{"formula": "ScHBrI", "sg": "R3m", "xc": "r2SCAN+D3(BJ)", "calculated band gap [eV]": 2.50}
{"formula": "Sc3In3GaN7", "sg": "R3m", "case": "+1% biaxial strain in the (0001) plane, other dimensions held", "xc": "HSE03", "calculated band gap [eV]": 1.54}
{"formula": "Cd4TaNbN6", "sg": "C2", "xc": "HSE06 hybrid DFT", "calculated band gap [eV]": 1.93}
{"formula": "Sc2Se3", "sg": "Pnma", "case": "+3% biaxial strain in the (001) plane", "xc": "DFT (PBEsol)", "remark": "doubtful: the gap is so narrow that the bands may be crossed or inverted", "calculated band gap [eV]": 0.03, "measured": "unstrained Sc2Se3 (Fddd): band gap 2.13 eV"}
{"formula": "Rb2AsPSe6", "sg": "Imm2", "xc": "HSE06 hybrid DFT", "calculated band gap [eV]": 1.43}
{"formula": "Sc2MoN4", "sg": "Fddd", "xc": "HSE06 hybrid DFT", "calculated band gap [eV]": 1.54}
{"formula": "Ga6AlP5As2", "sg": "R3m", "case": "on the lattice of In6AlP5As2", "xc": "HSE06 hybrid DFT", "calculated band gap [eV]": 0.63}
{"formula": "Cd5S4Se", "sg": "Cm", "xc": "HSE06 hybrid DFT", "calculated band gap [eV]": 1.88}
{"formula": "Au2AgZn", "sg": "P4/mmm", "case": "under 12 GPa", "xc": "DFT (PBEsol)", "calculated band gap [eV]": 0.00}
{"formula": "ZnAlBSe4", "sg": "I-4", "case": "cell parameters taken from ZnAlBS4", "xc": "B1WC", "calculated band gap [eV]": 3.38}
{"formula": "BaCu2S2", "sg": "I41/amd", "case": "-2% equibiaxial strain in (001)", "xc": "r2SCAN meta-GGA", "calculated band gap [eV]": 1.79, "measured": "unstrained BaCu2S2 (phase not stated): band gap 2.3 eV"}
{"formula": "IrPtCu2", "sg": "P4mm", "case": "on the lattice of IrNiCu2", "xc": "DFT-LDA", "calculated band gap [eV]": 0.00}